Formula & Symmetry & System & Theory & Result \\
\hline
AlFS & #131 & - & r²SCAN, of the electrons alone, at long wavelengths & real part of the refractive index 2.011; optical birefringence 0.164 \\
silver tantalum telluride (Ag3TaTe4) & #215 & - & HSE06 with spin-orbit coupling & difference between the direct and fundamental band gaps (HSE06+SOC) 0.50 eV; HSE06 energy gap without minus with spin-orbit interaction 0.15 eV \\
C4MgOSi4(11-20) surface & #156 & - & GGA-PBEsol & E_surf 2.9 J/m² \\
Zn4Ta2O9 & C2/c & - & r²SCAN & shear modulus G 49 GPa; modulus of elasticity in tension 133 GPa \\
Al6CdGa3Hg3Ir8Pd3 & #25 & - & GGA-PBEsol & ΔE_f -0.6 eV/atom \\
gallium thorium telluride (Ga6ThTe8) & #194 & - & r²SCAN+D4 & sliding energy barrier 1.85 meV Å⁻²; interlayer slip barrier (harder-to-shear interface if there are two) 1.85 meV Å⁻² \\
nickel ruthenium silicide (Ni2RuSi6) & #164 & (01-11) slab, slab: large & RPBE & energy of hydrogen adsorption with the revised Perdew–Burke–Ernzerhof (RPBE) functional -0.26 eV; energy of adsorption of CO (GGA-RPBE) -1.17 eV; energy of adsorption of H minus that of CO using the Hammer–Hansen–Nørskov revised PBE (RPBE) functional 0.91 eV \\
Gd16NbO40Si7 & #1 & - & r²SCAN & K_0 137 GPa \\
platinum gallium aluminum germanide (Pt8GaAlGe6) & #6 & (011) slab, slab: large & RPBE & energy of oxygen adsorption with the revised Perdew–Burke–Ernzerhof (RPBE) functional 0.64 eV; energy of adsorption of CO (GGA-RPBE) -0.66 eV; energy of adsorption of O minus that of CO using the Hammer–Hansen–Nørskov revised PBE (RPBE) functional 1.30 eV \\
zinc indium fluoride (ZnInF3) & #221 & - & r²SCAN & ΔE_f -2.2 eV/atom \\
Mn3O8Te2 & #5 & - & r²SCAN+rVV10 & density ρ 5.23 g/cm3; formation energy with respect to competing phases 65 meV/atom; cohesive energy per atom 4.57 eV/atom \\
silver niobium oxide (Ag2Nb3O9) & #1 & - & r²SCAN & ΔE_f -2.2 eV/atom \\
lead selenate & #15 & - & an optimally tuned hybrid (PBE-based) & optimally tuned α_SR 26.9 %; second central moment of the Wannier function used in the tuning procedure 0.93 Å² \\
CuIn36NaNi17Sn5 & #1 & - & GGA-PBEsol & density ρ 8.41 g/cm3; formation energy with respect to competing phases 16 meV/atom; DOS at E_F 0.20 per eV per atom \\
barium beryllium oxide (BaBeO2) & #63 & (110) slab & r²SCAN & E_surf 0.3 J/m² \\
Ba16O40OsTiW6 & #8 & - & HSE & calculated E_gap 1.9 eV \\
Dy2Au2Sn & P42/mnm & - & r²SCAN & volume per atom 23 Å³/atom \\
LiSr3Ca2YMg11N12 & Cm & - & r²SCAN & volume per atom 14 Å³/atom \\
Ti3C & P-3m1 & (01-17) surface & GGA-PBEsol & electron work function 3.9 eV \\
Al3BC & P63/mmc & pair: Al B & a learned potential & lowest two-atom swap energy from a machine-learned potential (MLIP-relaxed cells, no DFT relaxation) 5.41 eV; ΔE of the lowest-energy other atomic arrangement vs. the reference crystal by machine-learning force field (minimal cells, or any cell if clearly more stable than the reference, MLFF-relaxed and not DFT-relaxed) 238 meV/atom \\
Gd3O(CO3)3(OH) & #155 & - & HSE & density ρ 5.67 g/cm3; formation energy with respect to competing phases 49 meV/atom \\
scandium zirconium nitride (Sc3ZrN) & #221 & interstitial He atom & r²SCAN & binding energy of a single interstitial He atom -2.06 eV; excess volume of the cell with one added He atom over the pristine cell 4.4 Å^3; total magnetic moment of the cell with one extra He atom relative to the pristine cell 0.65 Bohr magnetons \\
scandium cobalt nickel silicide (Sc2CoNi2Si) & #63 & (112) slab & the study of adsorption in BEEF-vdW (on RPBE's structures) & BEEF-vdW ensemble uncertainty in the N adsorption energy 0.31 eV \\
Sr4LaAsSe4 & P42/m & (120) surface & r²SCAN+rVV10 & E_vac − E_VBM 3.7 eV \\